First-principles data

dielectric-dependent PBE0 predicts that the Al₀.₆Zr₀.₄O₁.₇/germanium insulator-semiconductor interface (remark: a learned potential made the glass; this method failed its lab check) has a calculated insulator band gap of 6.637 eV.

dielectric-dependent PBE0 gives the Zr₀.₆Al₀.₄O₁.₈/gallium nitride insulator-semiconductor interface (remark: a learned potential made the glass) a calculated insulator band gap of 6.080 eV.

dielectric-dependent PBE0 gives the zirconia/In₂AsP insulator-semiconductor interface (remark: a learned potential made the glass; this method failed its lab check) a calculated insulator band gap of 5.448 eV.

dielectric-dependent PBE0 gives the In₀.₆Ta₀.₄O₁.₉/gallium phosphide insulator-semiconductor interface (remark: a learned potential made the glass; this method failed its lab check) a calculated insulator band gap of 4.389 eV.

dielectric-dependent PBE0 predicts that the SiₓHf₁₋ₓO₂ (x = 0.6)/SiGe insulator-semiconductor interface (remark: a learned potential made the glass; this method failed its lab check) has a calculated insulator band gap of 7.980 eV.

dielectric-dependent PBE0 gives the TiZrO₄/InAlAs₂ insulator-semiconductor interface (remark: a learned potential made the glass; this method failed its lab check) a calculated insulator band gap of 5.036 eV.

dielectric-dependent PBE0 predicts that amorphous Y0.8Hf0.2O0.97N0.42 on GaN (remark: a learned potential made the glass) has a calculated insulator band gap of 3.953 eV.

dielectric-dependent PBE0 gives the Sc₀.₇B₀.₃O₁.₅/4H-SiC insulator-semiconductor interface (remark: a learned potential made the glass) a calculated insulator band gap of 6.705 eV.